First-principles data

compound; space group; case; theory; index of refraction at 589 nm; double refraction for 589 nm light
triclinic niobium oxydibromide; P-1; gap: HSE06, wavelength: 589, thickness: 500; r²SCAN with independent particles and HSE06's gap, at 589 nm; 2.61; 0.637